Computed values

## BaCaO₂ (P4/nmm, No. 129)
PET-OMat-S (machine-learned potential) results
elastic constant C11: -21.79 GPa
elastic constant C12: 180.2 GPa
elastic constant C13: 39.28 GPa
elastic constant C33: 111.4 GPa
elastic constant C44: 22.00 GPa

## Ti2FeN (P63/mmc)
PBEsol results
elastic constant C11: 352.4 GPa
elastic constant C12: 89.78 GPa
elastic constant C13: 105.6 GPa
elastic constant C33: 377.1 GPa
elastic constant C44: 34.80 GPa
Poisson's ratio (Hill average): 0.319

## CCoFe₂Lu (P4/mmm, No. 123)
r²SCAN results
remark: doubtful: the cell is unstable against strain in DFT
elastic constant C11: 95.27 GPa
elastic constant C12: 181.1 GPa
elastic constant C13: 81.94 GPa
elastic constant C33: 228.4 GPa
elastic constant C44: -86.93 GPa

## LuN₂ (Fm-3m, No. 225), in the NpN₂ lattice
HSE06 results
remark: doubtful
elastic constant C11: -257.6 GPa

## In₃KRb₂Sb₂ (R-3m, No. 166)
MACE-MPA-0 (machine-learned potential) results
elastic constant C11: 22.16 GPa
elastic constant C12: 13.40 GPa
elastic constant C13: 4.26 GPa
elastic constant C33: 18.18 GPa
elastic constant C44: 0.80 GPa

## Cs₂CuF₆Rh (Fm-3m, No. 225)
PET-MAD-S 1.6 (machine-learned potential) results
elastic constant C11: 37.86 GPa
elastic constant C12: 71.08 GPa
elastic constant C44: 31.20 GPa

## As₂Cu₂Th (P-3m1, No. 164), in the ThCu₂P₂ lattice
r²SCAN results
elastic constant C11: 246.5 GPa
elastic constant C12: 110.8 GPa
elastic constant C13: 109.1 GPa
elastic constant C33: 253.1 GPa
elastic constant C44: -35.01 GPa

## TaSTe (F-43m)
HSE06 results
remark: doubtful: the cell is unstable against strain in DFT
elastic constant C11: -35.64 GPa
elastic constant C12: 92.90 GPa
elastic constant C44: -43.52 GPa

## Cl₆CsNb (R-3m, No. 166)
PET-MAD-S 1.6 (machine-learned potential) results
elastic constant C11: 16.68 GPa
elastic constant C12: 9.24 GPa
elastic constant C13: 5.06 GPa
elastic constant C33: 24.88 GPa
elastic constant C44: -0.80 GPa

## Cd₂FN (I4₁/amd, No. 141)
SevenNet-l3i5 (machine-learned potential) results
elastic constant C11: 28.69 GPa
elastic constant C12: 186.4 GPa
elastic constant C13: 52.45 GPa
elastic constant C33: 58.12 GPa
elastic constant C44: 24.34 GPa

## CuAsN2 (I-42d), on the lattice of CuPN2
r²SCAN results
elastic constant C11: 385.4 GPa
elastic constant C12: 336.0 GPa
elastic constant C13: 317.7 GPa
elastic constant C33: 370.7 GPa
elastic constant C44: -14.19 GPa

## Pd4NiCuGa2 (P4/mmm)
PET-OMat-S (machine-learned potential) results
remark: doubtful: the cell is unstable against strain in DFT
elastic constant C11: 249.3 GPa
elastic constant C12: 66.30 GPa
elastic constant C13: 144.9 GPa
elastic constant C33: 194.1 GPa
elastic constant C44: 77.50 GPa